{"formula": "MgCdZn2Te4", "sg": "Amm2", "xc": "DFT-PBEsol", "harmonic mean of the directional hole effective masses [m_0]": 0.216, "Hill-averaged shear modulus G_H [GPa]": 17.09, "VRH-averaged elastic modulus E [GPa]": 45.37, "VRH Poisson's ratio": 0.328, "polycrystalline longitudinal elastic wave velocity v_l [km/s]": 3.562}
{"formula": "NaBO2", "sg": "I-42d", "xc": "DFT-PBEsol", "remark": "doubtful", "harmonic mean of the directional hole effective masses [m_0]": 1.732}
{"formula": "Sc2YAl2N5", "sg": "R3m", "xc": "EV93", "harmonic mean of the directional hole effective masses [m_0]": 0.425}
{"formula": "CsRb4I2Cl3", "sg": "Immm", "xc": "TASK", "remark": "doubtful", "harmonic mean of the directional hole effective masses [m_0]": 2.160}
{"formula": "AlSiTe", "sg": "R-3m", "xc": "DFT (LDA)", "harmonic mean of the directional hole effective masses [m_0]": 0.310}
{"formula": "Mg2TaN3", "sg": "C2/m", "xc": "optB86b-vdW", "harmonic mean of the directional hole effective masses [m_0]": 0.513}
{"formula": "Li2TlCl3", "sg": "Immm", "xc": "DFT-r2SCAN", "harmonic mean of the directional hole effective masses [m_0]": 0.857}
{"formula": "Li2AgPSeS3", "sg": "Cm", "xc": "DFT-r2SCAN", "harmonic mean of the directional hole effective masses [m_0]": 1.063, "highest phonon frequency at q = 0 for the cell used in the calculation [1/cm]": 524.2, "energy relative to the composition-weighted average of Li2AgPS4 and Li2AgPSe4 in their I-42m forms [meV per atom]": 2.348}
{"formula": "Tl4H2SeSBr2", "sg": "Pm", "xc": "DFT-PBEsol", "harmonic mean of the directional hole effective masses [m_0]": 0.476, "highest phonon frequency at q = 0 for the cell used in the calculation [1/cm]": 2490, "energy relative to the composition-weighted average of Tl2HSBr and Tl2HSeBr in their P21/m forms [meV per atom]": 1.000}
{"formula": "Cs2CdZrO4", "sg": "I-4", "xc": "AK13", "remark": "doubtful", "harmonic mean of the directional hole effective masses [m_0]": 2.838}
{"formula": "Mg2CdZnS4", "sg": "I-42m", "xc": "DFT-r2SCAN", "harmonic mean of the directional hole effective masses [m_0]": 0.546, "highest phonon frequency at q = 0 for the cell used in the calculation [1/cm]": 347.5}
{"formula": "YScIn2N4", "sg": "I4/mmm", "xc": "rSCAN", "harmonic mean of the directional hole effective masses [m_0]": 0.591}
{"formula": "Pb4CdS3Se2", "sg": "R3m", "xc": "MS-B86bl", "harmonic mean of the directional hole effective masses [m_0]": 0.251}
{"formula": "Ge2SSe3", "sg": "Cm", "xc": "rVV10", "harmonic mean of the directional hole effective masses [m_0]": 1.361}
{"formula": "LiAg4Cl5", "sg": "I4/m", "xc": "DFT-PBEsol", "harmonic mean of the directional hole effective masses [m_0]": 1.109, "Hill-averaged shear modulus G_H [GPa]": 9.22, "VRH-averaged elastic modulus E [GPa]": 26.07, "c11 [GPa]": 65.92, "c12 [GPa]": 42.99}
{"formula": "Ga2SeI4", "sg": "I4/mmm", "xc": "DFT (LDA)", "harmonic mean of the directional hole effective masses [m_0]": 0.367}
{"formula": "InGa5P6", "sg": "Pmm2", "xc": "DFT-PBEsol", "harmonic mean of the directional hole effective masses [m_0]": 0.230, "Hill-averaged shear modulus G_H [GPa]": 48.41, "VRH-averaged elastic modulus E [GPa]": 121.2, "VRH Poisson's ratio": 0.251, "Vickers hardness predicted by an empirical model [GPa]": 7.310}
{"formula": "PbTi2SnO6", "sg": "R3m", "xc": "DFT-r2SCAN", "harmonic mean of the directional hole effective masses [m_0]": 0.697}
{"formula": "K3RbTl4S4", "sg": "P3m1", "xc": "BEEF-vdW", "harmonic mean of the directional hole effective masses [m_0]": 1.411, "energy relative to the composition-weighted average of RbTlS and KTlS in their P3m1 forms [meV per atom]": 0.640}
{"formula": "LiGaSTe", "sg": "I212121", "xc": "r²SCAN+D3(BJ)-ATM", "harmonic mean of the directional hole effective masses [m_0]": 0.448}
{"formula": "ZrSi3C4", "sg": "R3m", "xc": "DFT-HSE06", "remark": "doubtful", "harmonic mean of the directional hole effective masses [m_0]": 0.750}
{"formula": "Cd2HgZn3S6", "sg": "P3m1", "xc": "EV93", "harmonic mean of the directional hole effective masses [m_0]": 0.584}
{"formula": "Y2AlInCl8", "sg": "P-1", "xc": "rVV10", "harmonic mean of the directional hole effective masses [m_0]": 1.521, "Hill-averaged shear modulus G_H [GPa]": 8.28, "VRH-averaged elastic modulus E [GPa]": 21.92, "VRH Poisson's ratio": 0.324}
{"formula": "Sc2TiO5", "sg": "Cmcm", "xc": "DFT-r2SCAN", "harmonic mean of the directional hole effective masses [m_0]": 1.423}
{"formula": "RbMgN3O6", "sg": "R3", "xc": "DFT-PBEsol", "remark": "doubtful", "harmonic mean of the directional hole effective masses [m_0]": 3.521}
{"formula": "Ag2PbSe2O8", "sg": "R-3m", "xc": "WC", "remark": "doubtful", "harmonic mean of the directional hole effective masses [m_0]": 3.422}
{"formula": "Rb2K3LiO2Te", "sg": "Pmm2", "xc": "DFT (LDA)", "remark": "doubtful", "harmonic mean of the directional hole effective masses [m_0]": 2.393}
{"formula": "Ca2S3O3", "sg": "C2", "xc": "DFT-HSE06", "harmonic mean of the directional hole effective masses [m_0]": 0.974}
{"formula": "MgAl2SeS2Te", "sg": "P1", "xc": "DFT-r2SCAN", "remark": "doubtful", "harmonic mean of the directional hole effective masses [m_0]": 1.097}
{"formula": "KZnSO4F", "sg": "C2/c", "xc": "DFT-r2SCAN", "remark": "doubtful", "harmonic mean of the directional hole effective masses [m_0]": 3.335}
{"formula": "NaRhTe2", "sg": "R-3m", "xc": "DFT-r2SCAN", "harmonic mean of the directional hole effective masses [m_0]": 0.622}
{"formula": "AlGe3C3N", "sg": "Pm", "xc": "mBJ", "harmonic mean of the directional hole effective masses [m_0]": 0.509}